| Formula | Space group | Case | Functional | Computed band gap [eV] |
|---|---|---|---|---|
| NbPd7 intermetallic | I4/mmm | - | r2SCAN+SOC | 0.0 |
| Ag2AsS3 | Imm2 | (010) surface plane, 5.7 Å thick | HSE | 0.0 |
| gallium orthovanadate | Cmcm | (110) surface plane, 4.6 Å thick | HSE03 | 3.8 |
| Al3PAs2 | I-4m2 | - | HSE | 2.1 |